[GGA-PBEsol] barium zirconium tin oxide Ba₂ZrSnO₆ in P4/mmm, #123, (001) in-plane biaxial strain of -1.2% (remark: doubtful): hole effective mass (harmonic mean over directions) = 1.378 m₀